Simulation summary

| formula | symmetry | system | experiment | theory | remark | calculated band gap [eV] |
|---|---|---|---|---|---|---|
| Sr2As2O2Te3 | C2/m | - | - | r²SCAN+D4 | - | 0.57 |
| YTeH | C2/m | - | - | rVV10 | - | 0.47 |
| chalcopyrite silver aluminium diselenide | I-42d | -1% uniaxial strain along [100] | unstrained AgAlSe2 (chalcopyrite, I-42d): band gap = 2.55 eV | DD-RSH-CAM | - | 2.83 |
| thallium gallium selenide | Pmn2₁ | - | TlGaSe2 (monoclinic, C2/c): band gap = 1.95 eV (indirect) | DFT-r2SCAN | - | 1.03 |
| Sn₃Pb₅O₁₂ | P1 | - | - | DFT-HSE06 | - | 1.69 |
| Rb₂K₃AuO₂Te | Pmm2 | - | - | DFT-HSE06 | - | 2.42 |
| GaSCl | R3m | on the lattice of AlSCl | - | PBEsol+D3(BJ) | - | 2.45 |
| Si₂Ge₃C | Imm2 | - | - | DFT-HSE06 | doubtful | 0.27 |